First-principles data

r2SCAN gives iron aluminum silicide (FeAl₃Si₂) (I4̄2m, #121) an E_f of -0.09 eV atom⁻¹. HSE06 gives half-Heusler YNiBi (F4̄3m, #216) a calculated E_gap of 0.31 eV. HSE06 gives BaBeSi₂O₆ (P2₁, #4) a calculated minimum direct energy gap of 7.29 eV. PBE predicts that manganese palladium arsenide (MnPdAs) (P4/nmm, #129) has a site magnetic moment (max.) of 3.73 μB, a net magnetization of 0.95 T, a spin polarization ratio at the Fermi energy (absolute value) of 70 % and an energy of the lowest non-ferromagnetic order relative to the ferromagnetic state of 41 meV per magnetic atom.